compound	theory	remark	formation energy [eV]
threefold vacancy beside Sr in HfO2 at Δμ(O) = −2 eV	HSE06	Fermi level 2 eV below the conduction edge	2.73